* Nb4AsP3 in Pmm2: PET-OMAD-S (machine-learned potential) average volume per atom 16 Å³ per atom
* In3Al4P3As4 in #160, at 3 GPa: DFT (PBEsol) change in cell volume -3.880 %